DFT results

Task: estimate the DFT-r2SCAN result for Pt migration by the interstitial mechanism in WSi2 in I4/mmm (remark: not checked against measurements; may not be converged with the cell's size).
Answer: solution energy at the highest saddle (against bulk Pt) 7.92 eV

Q: What does HISS give for one extra H2O molecule (intact or dissociated into two OH groups) in amorphous In-Ga-Zn-O (In:Ga:Zn = 1:2:1) (at a site beside a void where it rests at charge 0 as two hydroxyls, with O bonded to Ga at 1.88 Å, In at 2.18 Å, and O bonded to Ga at 1.90 Å, In at 2.33 Å, Fermi level at the conduction band minimum, against water vapour) (remark: a learned potential made the glass; not checked against measurements, and a related check on crystals missed; without dispersion; one site in one model)?
A: The formation energy (charge 0) is -1.36 eV.

Task: estimate the DFT-HSE06 result for a native O interstitial in bixbyite In2O3 (spin-polarized, total moment 1 μB at charge state -1 and 0 μB at charge state -2) (remark: one charge is never the lowest (negative U)).
Answer: mass-weighted displacement ΔQ between the charge states (-1/-2) 3.50 amu^½ Å and largest displacement of an atom between the charge states (-1/-2) 0.25 Å

Q: What does r2SCAN-D4//ωB97X-D3(BJ) give for the gas-phase dissociative ionization e⁻ + Ti(NMe2)2(OH)2 → Ti(NMe2)2(OH)⁺ + OH + 2 e⁻ (remark: not checked against measurements)?
A: The thermochemical threshold energy at 0 K is 10.71 eV.

Q: What does transition-state theory on HSE06-D3(BJ)//r2SCAN+rVV10 give for the reaction CH3* + H* → CH2* + H2(g) (elimination from an adsorbed fragment; the group's H leaves with the other site's H, and its C atom bonds to that site) at an atom of a step's edge and the lower terrace's nearest (Si-CH3 and C-H) on otherwise H-covered 4H-SiC(000-1) with bilayer steps (2.62 nm² cell) (remark: not checked against measurements)?
A: The log10 of the rate constant of crossing the barrier in s⁻¹ (1100 °C) is -1.3, the log10 of the rate constant of crossing the barrier in s⁻¹ (1350 °C) is 1.3 and the log10 of the rate constant of crossing the barrier in s⁻¹ (1600 °C) is 3.1.

Q: What does LAK on r2SCAN geometries give for a Zn atom (bonded to 4 O; to 5 O without the defect; 3.00 Å from the defect) at an O vacancy holding two H (charge 0; as two H on metals; the missing O was bonded to 1 Ga and 3 Zn; nearest metals Zn at 1.6 Å, Ga at 1.9 Å, Zn at 1.9 Å, Zn at 3.0 Å and Zn at 3.2 Å) in amorphous Ga-Zn oxide (Ga:Zn = 1:2) (remark: such values missed their lab check; a learned potential made the glass; the sign means little, as η is near 1)?
A: The quadrupole coupling C_Q of ⁶⁷Zn is -23.2 MHz.

Q: What does r2SCAN with half a core hole give for an O atom (neighbours Ga at 1.83 Å (which has 4 O), Ga at 1.92 Å (4 O), Zn at 2.12 Å (5 O)) in amorphous InGaZnO4 (defect-free, quenched sample 2, 1 eV broadening, energy scale calibrated to ZnO's measured peak) (remark: such values missed their lab check; a learned potential made the glass)?
A: The onset of the O K-edge absorption (where the cross-section reaches 0.25 Mb) is 532.22 eV, the centroid of the O K-edge absorption (over 528 to 548 eV) is 538.72 eV, the peak energy of the O K-edge absorption (1st of 3 peaks) is 535.4 eV, the peak energy of the O K-edge absorption (2nd of 3 peaks) is 539.8 eV and the peak energy of the O K-edge absorption (3rd of 3 peaks) is 545.9 eV.

Task: estimate the harmonic transition-state theory on RPBE//rev-vdW-DF2 result for the decomposition of adsorbed Al(N(CH3)2)F2 to adsorbed AlF2 and N(CH3)2 on aluminum-terminated Al3Ta(110).
Answer: log10 of the forward rate constant in s⁻¹ (200 °C) 2.2, log10 of the forward rate constant in s⁻¹ (300 °C) 4.1, log10 of the forward rate constant in s⁻¹ (400 °C) 5.5, log10 of the backward rate constant in s⁻¹ (300 °C, per site at unit coverages) 9.2 and log10 of the reaction probability per collision from the gas (300 °C) -0.1

Q: What does optB88-vdW//r2SCAN+rVV10 give for the reaction O-H* + RuO4 → O-RuO3(OH)* at a full inhibitor layer of trimethoxy(phenyl)silane (bound by SiPh(OMe)3 + H* → SiC8H11O2* + CH4O; 2.1 per nm²) on amorphous SiO2 film surface with an areal OH density of 4.1/nm² (cell footprint 1.45 nm²) (remark: not checked against measurements; one patch of a glass that a learned potential made; the slab has a lower form)?
A: The transition-state energy (relative to the separated reactants) is 0.85 eV, the activation barrier (from the adsorbed state) is 1.44 eV, the shift of the transition-state energy by the inhibitor (inhibited less uninhibited surface, each at its best site) is 0.32 eV and the reaction energy (from the separated reactants to the adsorbed products) is 0.65 eV.

Task: estimate the ωB97X-D3(BJ) result for gaseous SiFBr⁻ (doublet, anion of: bromofluorosilylene).
Answer: Si-F distance 1.675 Å, Si-Br distance 2.427 Å and Br-Si-F angle 97 degrees

Task: estimate the DFT-r2SCAN result for the polar o-phase of ZrO2 (Pca2_1) with Ge substituting 3.12% of the cations and 3.12% of the O sites left vacant without charge compensation (σ = 0, Zr31GeO62 SQS (one configuration), homogeneous P reversal through Pbcm, O anions traversing the metal planes) (remark: the same calculation in r2SCAN+rVV10 missed its lab check; real films switch at far lower fields).
Answer: intrinsic coercive field from the path's steepest slope (forward) 12.4 MV/cm and intrinsic coercive field from the path's steepest slope (backward) 12.4 MV/cm

Q: What does HSE06 on r2SCAN geometries give for an In atom (bonded to 6 O; 2.50 Å from the defect) at interstitial H (charge +1; as a hydroxyl; nearest metals Zn at 2.3 Å, Zn at 2.5 Å, In at 2.5 Å, In at 2.7 Å and In at 2.9 Å) in amorphous InGaZnO_x (In/Ga/Zn molar ratio 5/1/6) (remark: such values missed their lab check, which had only other elements; a learned potential made the glass)?
A: The quadrupole coupling C_Q of ¹¹⁵In is -118 MHz.